First-principles data

formula & space group & theory & formation enthalpy [eV atom⁻¹] \\
\hline
Cs2 S4 Zn3 & Ibam & r²SCAN+rVV10 & -1.19 \\